[transition-state theory on HSE06-D3(BJ)//r²SCAN+rVV10 with a ωB97M-V cluster correction] β-Si3N4(0001) with a mixed termination of 6.0 NH2 nm⁻² and 6.0 NH nm⁻², etch step (*N)2(*NH)Sn(NH2) + HF(g) + H2O(g) → (*N)2(*NH)SnF + H2O(g) + NH3(g) (HF replacing NH2, with H2O as the proton's relay; Sn in place of the reacting Si atom), lateral cell size: 1.50 nm² (remark: r2SCAN+rVV10 missed its lab check on barriers; a proton is already shared or passed in the adsorbed state; the products lie above the transition state): log10 of the rate constant in s⁻¹ for reaction from the adsorbed state at 25 °C = 5.9, log10 of the rate constant in s⁻¹ for reaction from the adsorbed state at 250 °C = 8.7, log10 of the rate constant in s⁻¹ for reaction from the adsorbed state at 600 °C = 10.2
[transition-state theory on HSE06-D3(BJ)//r²SCAN+rVV10] hydroxylated α-Al2O3(0001), with 15.3 bridging OH per nm², reaction O-SiH3* + H2O → O-SiH2(OH)* + H2 (co-reactant's ligand exchange; following O-H* + SiH3(NiPr2) → O-SiH3* + HNiPr2; the grafted Si is bonded to one O of the surface), 1.37 nm² cell (remark: r2SCAN+rVV10 missed its lab check on barriers): log10 of the rate constant (s⁻¹) for reaction from the adsorbed state at 300 °C = -2.5, log10 of the rate constant (s⁻¹) for reaction from the adsorbed state at 400 °C = -0.5
[transition-state theory on r²SCAN+rVV10] otherwise adsorbate-free Si(001)-(2×1), reaction F* + H* → HF(g) (recombinative desorption) at neighbouring atoms of two dimers in one row (Si-F and Ge-H), computational cell spanning 2.36 nm^2 (remark: this method missed its lab check on barriers; the reference surface relaxed to a lower form): lg(k/s⁻¹) for passage through the transition state at 400 °C = -5.3, lg(k/s⁻¹) for passage through the transition state at 600 °C = -1.0, lg(k/s⁻¹) for passage through the transition state at 800 °C = 1.7, lg(k/s⁻¹) for passage through the transition state at 1000 °C = 3.5
[transition-state theory on ωB97M-V//r²SCAN+rVV10 with a CCSD(T) cluster correction] α-cristobalite SiO2(101) with 2.4 -OSi(CH3)3 nm⁻² and 2.4 OH nm⁻², etch step (*O)Si(CH3)3 + HF(g) + NH3(g) → *OH + NH3(g) + SiF(CH3)3(g) (HF breaking the last Si-O back bond, with NH3 as the proton's relay), in-plane supercell area: 1.63 nm2 (remark: r2SCAN+rVV10 missed its lab check on barriers): log10 of the rate constant (s⁻¹) from the adsorbed state at 25 °C = -7.0, log10 of the rate constant (s⁻¹) from the adsorbed state at 250 °C = 1.4, log10 of the rate constant (s⁻¹) from the adsorbed state at 600 °C = 5.8